Computed values

PBEsol+U predicts that tetragonal CaPbMo2O8 (space group I-4, No. 82) has an orientationally averaged effective hole mass (harmonic average) of 2.005 mₑ.